DFT results

compound; symmetry; case; functional; remark; result
tetragonal AlNi2SbZr2; #122; -; r²SCAN; without LO-TO splitting; highest optical phonon frequency at Γ 329 cm-1
cubic IrSiTa; #216; -; r²SCAN; -; "average vibrational frequency of the tantalum atoms 165 cm-1; average vibrational frequency of the iridium atoms 157 cm-1; average vibrational frequency of the silicon atoms 307 cm-1"
Heusler Co2MnSi; #225; at 300 K; r²SCAN; -; "cutoff frequency for 50% of the phonon heat transport 156 cm-1; cutoff frequency for 90% of the phonon heat transport 280 cm-1"
Ge3SeS2; P21/m; -; r²SCAN+rVV10; -; "vibrational Helmholtz free energy at 50 K 28 meV per atom; vibrational Helmholtz free energy at 100 K 23 meV per atom; vibrational Helmholtz free energy at 200 K 0.0 meV per atom; vibrational Helmholtz free energy at 298 K -33 meV per atom; vibrational Helmholtz free energy at 600 K -178 meV per atom; vibrational Helmholtz free energy at 1000 K -430 meV per atom"